Calculations on Zr(cyclo[CCHCHCHCH])CpCl2 adsorbed on Si-terminated ZrSi2(021) (axes c < a < b) with rev-vdW-DF2 (remark: this method missed its lab check) yield a formation energy ΔE_f with respect to solid zirconium and gaseous CH4, HCl and H2 of 5.06 eV. Calculations on an O atom (bonded to 3 In and 1 Zn; 2.62 Å from the defect) at interstitial H (charge -1; as H on metal; nearest metals Zn at 1.6 Å, Zn at 1.9 Å, In at 2.0 Å, Zn at 2.2 Å and In at 3.4 Å) in amorphous indium gallium zinc oxide with an atomic ratio of In:Ga:Zn = 5:1:6 with r²SCAN (remark: such values missed their lab check; a learned potential made the glass; usually not the lowest form at this charge) yield an oxygen-17 quadrupolar coupling C_Q of 3.09 MHz and a η (EFG) of 0.15. With r2SCAN molecular dynamics, we obtain for the recoil ejection of SiCl from the surface of Cl-terminated Si(100)-(2×1) (one Cl per dimer atom) (kick 50° from the outward normal at a random open azimuth to the group SiCl as a whole, which has 3 Si-Si bonds to the surface and whose Si lies 1.94 Å below the highest atom, 1.18 nm² cell at 0 K, one trajectory after a recoil of 8.587 eV) (remark: may be off, as the trajectory didn't conserve energy well) a potential energy change at 589.18 fs of 6.83 eV. Calculations on the gas-phase ligand exchange Mo(CH2CHCH2)4 + Zn(C2H5)2 → Mo(CH2CHCH2)3(C2H5) + Zn(CH2CHCH2)(C2H5) with ωB97X-D3(BJ) yield an entropy change of the reaction at 298 K and 1 bar of 29.9 J/(mol K) and a ΔZPE_rxn of -6.1 kJ/mol. With ωB97M-V/C-PCM//B3LYP-D4, we obtain for the oxidation by aqueous H2O2 of the Si–Si bond in silicon modeled as a Si(OH)3–SiH2OH cluster (3 further explicit waters, etchant at 1 mol/L, multistep oxidation) (remark: this method missed its lab check) a Gibbs free energy barrier at 25 °C (largest rise from the reactants or any preceding minimum) of 95.9 kJ/mol and a base-10 logarithm of the per-bond Eyring rate in s⁻¹ at 25 °C and an etchant concentration of 1 mol L⁻¹ of -4.0. Calculations on an O atom (bonded to 2 In and 2 Ga at 1.87 to 2.56 Å) in a-In-Ga-O (cation ratio In:Ga = 1:1) (defect-free, quenched sample 5) with r²SCAN (remark: such values missed their lab check; a learned potential made the glass; the sign means little, as η is near 1) yield an oxygen-17 quadrupolar coupling C_Q of -2.98 MHz and a η (EFG) of 0.93. Calculations on an O atom (bonded to 3 Ga at 1.87 Å) in a-In-Ga-O (cation ratio In:Ga = 1:2) (defect-free, quenched sample 7) with r²SCAN (remark: such values missed their lab check; a learned potential made the glass) yield an oxygen-17 quadrupolar coupling C_Q of 6.33 MHz and a η (EFG) of 0.23. With BEEF-vdW on rev-vdW-DF2 geometries, we obtain for an ordered monolayer of the phosphonic acid C8H19O3P (R-PO(OH)2 → RPO3H* + ½ H2, R = octyl) on bare Pd(111) surface (3.81 molecules per nm², 1 per cell) (remark: this kind of calculation missed its lab check; r2SCAN+rVV10's magnetism here may be an artefact; such changes were mostly too negative; without spin, though the layer may be magnetic) a coating-induced work function change of -0.97 eV. With r2SCAN+rVV10, we obtain for a shorted thin-film capacitor of wurtzite-structured Al0.67Sc0.33N(0001) with Ti-terminated TiN(111) as top and bottom electrodes (8 cation planes thick, ordered alloy with zigzag chains of the rarer cation, rock-salt TiN strained to fit the film, abrupt single-domain model, polarized from bottom to top, with one added N atom in the top electrode, one per 55 Å², neutral cell, planes counted from the interface that the polarization points away from) (remark: not checked against measurements; the electrode is strained by up to 5.6%) a mean cation Bader charge q_Bader in cation plane 1 of 2.15 e, a mean cation Bader charge q_Bader in cation plane 2 of 2.23 e, a mean cation Bader charge q_Bader in cation plane 3 of 2.23 e, a mean cation Bader charge q_Bader in cation plane 4 of 2.23 e, a mean cation Bader charge q_Bader in cation plane 5 of 2.23 e and a mean cation Bader charge q_Bader in cation plane 6 of 2.23 e. With optB86b-vdW on r2SCAN geometries, we obtain for Sc on Ti's site in RuTi in Pm-3m (remark: not checked against measurements) a defect formation energy of dissolved Sc, chemical potentials fixed by bulk Sc and bulk Ti of 0.19 eV. Calculations on the gas-phase ligand exchange AlH(CH3)2 + Si(CH3)3(N(CH3)2) → AlH(N(CH3)2)(CH3) + Si(CH3)4 with transition-state theory with Eckart tunneling on PW6B95-D3(BJ)//ωB97X-D3(BJ) (remark: not checked against measurements) yield a log₁₀ of the second-order rate constant (cm³ molecule⁻¹ s⁻¹) in the infinite-pressure limit at 100 °C of -25.4, a log₁₀ of the second-order rate constant (cm³ molecule⁻¹ s⁻¹) in the infinite-pressure limit at 200 °C of -23.7, a log₁₀ of the second-order rate constant (cm³ molecule⁻¹ s⁻¹) in the infinite-pressure limit at 300 °C of -22.5 and a log₁₀ of the second-order rate constant (cm³ molecule⁻¹ s⁻¹) in the infinite-pressure limit at 400 °C of -21.7. Calculations on B on Si's site next to Si on N's site in β-Si3N4 in P63/m (on the N site with 3 Si neighbours at a mean 1.73 Å, net spin 1 μB at charge +1 and 0 μB at charge 0) with DD-r2SCAN (remark: the same atoms are lower as another defect; from an extrapolated curve; such barriers missed their lab check, and real ones can be far lower) yield a classical hole-capture energy barrier from the crossing of the configuration-coordinate curves, initial charge 0 of 0.54 eV.